DFT results

When LaYB12 [P4/mmm] is calculated with DFT (r2SCAN), the mean Bader basin volume (La) is 19.5 Å³, the mean Bader basin volume (Y) is 15.2 Å³ and the mean Bader basin volume (B) is 8.8 Å³.
We ran DFT (r2SCAN) on KBH4 [R-3m] and found that its mean Bader basin volume (K) is 20.9 Å³, its mean Bader basin volume (B) is 4.2 Å³ and its mean Bader basin volume (H) is 11.5 Å³.